First-principles data

Calculations on AlGaP$_{2}$ (R3m) with r2SCAN yield an E$_{form}$ of -0.63 eV atom⁻¹.

With r2SCAN, we obtain for Ru$_{2}$SeS$_{3}$ (P2$_{1}$) an E$_{form}$ of -0.64 eV atom⁻¹.

With r2SCAN, we obtain for NaLi3Cu2Sn2 (P-4m2) a photon-energy span of the optically clear window above the lowest-lying plasmon mode of 0.41 eV, a photon-energy span of the hyperbolic band of 0.00 eV, a chroma in the L*a*b* color space of 63, a L* of 51, an a* (redness/greenness) of 59 and a colour coordinate b* of -21.

Calculations on CdTiSnS4Cl2 (P3m1) with HSE06 yield a calculated band gap of 1.43 eV.